DFT results

At the r2SCAN+rVV10 on rescaled rev-vdW-DF2 geometries level, Rh_Si defect 0.5 Å beneath the Si/Ti-terminated (131) surface of C54 TiSi₂ (axes a < b < c) (remark: the same calculation in rev-vdW-DF2 missed its lab check on pure metals; metastable, as a structure with a displaced host atom lies lower) shows a substitution energy (Rh taken from solid Rh, Si returned to solid Si) of -0.10 eV and a segregation energy (from the like site 4.6 Å deep, negative if this site is favored) of -1.15 eV.

According to rev-vdW-DF2, substitutional Nb at a lattice site 4.5 Å below the stepped Rh(211) surface (remark: this method missed its lab check on pure metals) has a substitution energy (Nb taken from solid Nb, Rh returned to solid Rh) of -1.67 eV.

According to BEEF-vdW on rescaled rev-vdW-DF2 geometries, Nb in place of one Ni atom 4.0 Å below the ferromagnetic Ni(111) surface (remark: the same calculation in rev-vdW-DF2 missed its lab check on pure metals) has a substitution energy (Nb taken from solid Nb, Ni returned to ferromagnetic solid Ni) of -0.65 eV.

According to rev-vdW-DF2, Pd in place of one Mo atom 0.7 Å below the stepped Mo(321) surface (remark: this method missed its lab check on pure metals) has a substitution energy (Pd taken from solid Pd, Mo returned to solid Mo) of -0.21 eV and a segregation energy (from the like site 4.0 Å deep, negative if this site is favored) of -1.00 eV.

At the RPBE on rescaled rev-vdW-DF2 geometries level, Cu(100) with one Cu atom 5.4 Å below the surface replaced by H (H sits at the side of the vacancy, whose formation is included) (remark: the same calculation in rev-vdW-DF2 missed its lab check on pure metals) shows a substitution energy (H taken from gaseous ½ H2, Cu returned to solid Cu) of 1.28 eV.

According to PBEsol on r2SCAN geometries, Sb on Ta's site in amorphous Ta75Si25 (mean over sites) (remark: not checked against measurements; a learned potential made the glass) has a substitution energy (against bulk Sb and bulk Ta) of 1.20 eV.

At the RPBE on rescaled rev-vdW-DF2 geometries level, a single zirconium atom in place of Co in the top plane of the ferromagnetic Co (0001) surface (remark: the same calculation in rev-vdW-DF2 missed its lab check on pure metals) shows a substitution energy (Zr taken from solid Zr, Co returned to ferromagnetic solid Co) of -0.58 eV and a segregation energy (from the like site 4.0 Å deep, negative if this site is favored) of -0.92 eV.

At the BEEF-vdW on rescaled rev-vdW-DF2 geometries level, Ru in place of one Si atom 3.3 Å below the Ni/Si-terminated NiSi(010) surface (axes b < a < c) (remark: the same calculation in rev-vdW-DF2 missed its lab check on pure metals) shows a substitution energy (Ru taken from solid Ru, Si returned to solid Si) of 1.37 eV and a segregation energy (from the like site 5.0 Å deep, negative if this site is favored) of -1.14 eV.

At the r²SCAN level, Ga-for-W substitution in amorphous W₃₆Si₁₄N₅₀ (mean over sites) (remark: not checked against measurements; a learned potential made the glass; the glass settled further at some sites) shows a substitution energy (against bulk Ga and bulk W) of 0.12 eV.

According to r2SCAN+rVV10 on rescaled rev-vdW-DF2 geometries, substitutional Pd at the Rh site 2.3 Å below the Al/Rh-terminated RhAl(110) surface (remark: the same calculation in rev-vdW-DF2 missed its lab check on pure metals) has a substitution energy (Pd taken from solid Pd, Rh returned to solid Rh) of 0.42 eV and a segregation energy (from the like site 4.3 Å deep, negative if this site is favored) of -0.26 eV.

At the BEEF-vdW on rescaled rev-vdW-DF2 geometries level, Ir(100) with one Ir atom 3.8 Å below the surface replaced by Nb (remark: the same calculation in rev-vdW-DF2 missed its lab check on pure metals; the real surface reconstructs, unlike this one) shows a substitution energy (Nb taken from solid Nb, Ir returned to solid Ir) of -1.72 eV.

At the BEEF-vdW on rescaled rev-vdW-DF2 geometries level, Ga_Co in CoSi₂(110) (Co/Si-terminated, site depth 3.8 Å) (remark: the same calculation in rev-vdW-DF2 missed its lab check on pure metals) shows a substitution energy (Ga taken from gaseous GaH3 minus 3/2 H2, Co returned to ferromagnetic solid Co) of 1.00 eV.

According to rev-vdW-DF2, Nb in place of one Ru atom in the top plane of the Al/Ru-terminated RuAl(110) surface (remark: this method missed its lab check on pure metals) has a substitution energy (Nb taken from solid Nb, Ru returned to solid Ru) of -0.04 eV and a segregation energy (from the like site 4.2 Å deep, negative if this site is favored) of -0.60 eV.

According to RPBE on rescaled rev-vdW-DF2 geometries, one rhodium atom incorporated in delta-phase Ni₂Si at the silicon lattice site 0.6 Å below the (100) surface terminated by nickel (axes b < a < c) (remark: the same calculation in rev-vdW-DF2 missed its lab check on pure metals; the clean slab may be magnetic) has a substitution energy (Rh taken from solid Rh, Si returned to solid Si) of 2.19 eV.

At the RPBE on r2SCAN geometries level, Si-for-Nb substitution in amorphous NbN (mean over sites) (remark: not checked against measurements; a learned potential made the glass) shows a substitution energy (against bulk Si and bulk Nb) of 1.84 eV.

According to rev-vdW-DF2, the Mo_Ni defect 1.4 Å beneath the Al-terminated (100) surface of NiAl (remark: this method missed its lab check on pure metals; the clean slab may be magnetic) has a substitution energy (Mo taken from solid Mo, Ni returned to ferromagnetic solid Ni) of 1.17 eV.